Calculated properties

We ran rigid-ion Morse (force field) on SnSiGe2O8 (space group P-1) (+0.5% biaxial strain in the (001) plane) and found that its elastic strain energy is 0.723 meV per atom and its average in-plane stress (tensile positive) is 2.346 GPa.
We ran PET-MAD-S 1.6 (machine-learned potential) on CaMg2Sb2 (calcium magnesium antimonide) (space group #164) (biaxially strained by +2.4% in the (10-10) plane, cell otherwise fixed) and found that its elastic strain energy is 8.990 meV per atom and its average in-plane stress (tensile positive) is 2.031 GPa.
We ran rigid-ion Morse (force field) on cubic SrTiO3 (space group Pm-3m) (+1.5% biaxial strain in the (001) plane) and found that its elastic strain energy is 4.143 meV per atom and its average in-plane stress (tensile positive) is 3.579 GPa.
When Al2AsGaSb2 (space group #44) (biaxially strained by +1.5% in the (001) plane, cell otherwise fixed) is calculated with r²SCAN, the elastic strain energy is 4.975 meV per atom and the average in-plane stress (tensile positive) is 1.923 GPa.
When Li16N8Nb2O (space group #148) (+1.6% biaxial strain parallel to (0001)) is calculated with PET-OMat-S (machine-learned potential), the elastic strain energy is 2.295 meV per atom and the average in-plane stress (tensile positive) is 2.308 GPa.
We ran PET-OMat-S (machine-learned potential) on fluorite-type cobalt disilicide (space group #225) (-4.5% biaxial strain parallel to (001)) and found that its elastic strain energy is 31.71 meV per atom and its average in-plane stress (tensile positive) is -6.604 GPa.
When tetragonal CaTiO3 (space group I4/mcm) (+2.25% uniaxial strain along [100]) is calculated with rigid-ion Morse (force field), the elastic strain energy is 4.162 meV per atom and the stress along the uniaxial loading direction (positive for tension) is 5.217 GPa.
When ordered Ge0.25Si0.75 (space group #156) (+2% biaxial strain parallel to (10-10)) is calculated with Tersoff (force field), the elastic strain energy is 9.443 meV per atom and the average in-plane stress (tensile positive) is 3.569 GPa.
We ran GGA-PBEsol on the Li-Pt-Pd compound Li2Pt7Pd7 (space group #5) (biaxially strained by +1.5% in the (001) plane, cell otherwise fixed) (remark: doubtful) and found that its elastic strain energy is 9.329 meV per atom.
We ran PET-OMat-S (machine-learned potential) on AsGa3NP (space group #156) (-2.4% biaxial strain parallel to (11-20)) and found that its elastic strain energy is 11.83 meV per atom and its average in-plane stress (tensile positive) is -4.362 GPa.
We ran SevenNet-l3i5+D3(BJ) (machine-learned potential) on titanium dioxide-II (space group #60) (uniaxially strained by -0.5% along [001]) and found that its elastic strain energy is 0.181 meV per atom and its stress along the uniaxial loading direction (positive for tension) is -1.124 GPa.
When ordered Sn0.5Ge0.5O2 (space group #31) (-2.4% biaxial strain parallel to (001)) is calculated with rigid-ion Morse (force field), the elastic strain energy is 15.74 meV per atom and the average in-plane stress (tensile positive) is -10.10 GPa.
We ran CHGNet 0.3.0 (machine-learned potential) on CaMg9Co2 (space group P6/mmm) (-0.8% uniaxial strain along [1-100]) and found that its elastic strain energy is 0.147 meV per atom and its stress along the uniaxial loading direction (positive for tension) is -0.264 GPa.
We ran PET-OMat-S+D3(BJ) (machine-learned potential) on SSeW (space group #164) (biaxially strained by +3% in the (0001) plane, cell otherwise fixed) and found that its elastic strain energy is 26.01 meV per atom and its average in-plane stress (tensile positive) is 6.976 GPa.
When TlGaPAs (space group Pmm2) (-1.5% biaxial strain in the (001) plane) is calculated with GGA-PBEsol, the elastic strain energy is 3.341 meV per atom and the average in-plane stress (tensile positive) is -1.423 GPa.
When BaNi2As2 (barium nickel arsenide) (space group #12) (-0.8% biaxial strain parallel to (001)) is calculated with PET-OMat-S (machine-learned potential), the elastic strain energy is 1.141 meV per atom and the average in-plane stress (tensile positive) is -0.909 GPa.
We ran RPBE+D3 on epsilon-InSe (space group P-6m2) (-2.4% biaxial strain in the (0001) plane) and found that its elastic strain energy is 8.388 meV per atom and its average in-plane stress (tensile positive) is -1.881 GPa.
We ran GGA-PBE on ordered In0.5Ga0.5Sb (space group #156) (uniaxially strained by -3% along [1-100]) and found that its elastic strain energy is 5.527 meV per atom and its stress along the uniaxial loading direction (positive for tension) is -1.767 GPa.
We ran MACE-MPA-0 (machine-learned potential) on ordered Ge0.5Si0.5O2 (space group #20) (+2% biaxial strain parallel to (001)) and found that its elastic strain energy is 2.235 meV per atom and its average in-plane stress (tensile positive) is 1.153 GPa.
We ran Tersoff (force field) on Ge3Si7 (space group R3m) (+1.6% biaxial strain in the (010) plane, other dimensions held) and found that its elastic strain energy is 7.140 meV per atom and its average in-plane stress (tensile positive) is 3.312 GPa.
We ran GGA-PBE on cubic zinc selenide (-1.5% biaxial strain parallel to (110)) and found that its elastic strain energy is 3.749 meV per atom and its average in-plane stress (tensile positive) is -1.696 GPa.
When ordered TiSi0.5Ge0.5 (space group #12) (+3.6% shear deformation between [001] and [010]) is calculated with PET-OMAD-S (machine-learned potential), the elastic strain energy is 3.818 meV per atom and the stress in shear is 2.288 GPa.
When GaAlO3 (gallium aluminum oxide) (space group #161) (uniaxially strained by -3% along [0001], zero transverse strain) is calculated with SevenNet-l3i5 (machine-learned potential), the elastic strain energy is 10.05 meV per atom and the stress along the uniaxial loading direction (positive for tension) is -11.57 GPa.
When rock-salt hafnium nitride (biaxially strained by +1.5% in the (001) plane, cell otherwise fixed) is calculated with SevenNet-l3i5 (machine-learned potential), the elastic strain energy is 10.04 meV per atom and the average in-plane stress (tensile positive) is 8.889 GPa.